{"compound": "monoclinic Fe2CoNiB4", "space_group": "Pm", "method": "MACE-MPA-0 (machine-learned potential)", "remark": "without LO-TO splitting", "ω_max(Γ) [cm⁻¹]": 689}